First-principles data

formula & case & theory & remark & ΔG°(25 °C) [kJ mol⁻¹] \\
\hline
aqueous conversion of [Fe(HP2O7)(OH)(H2O)3]⁻ (octahedral, sextet, ligand bound by 2 phosphoryl O, protonated at phosphoryl O) to [Fe(H2P2O7)(OH)2(H2O)2]⁻ (octahedral, sextet, ligand bound by 2 phosphoryl O, protonated at phosphoryl O ×2) & balanced by liquid water; ligand, in any protonation state: pyrophosphate & ωB97M-V/SMD//B3LYP-D4 with no outer waters & not checked against measurements & 5.6 \\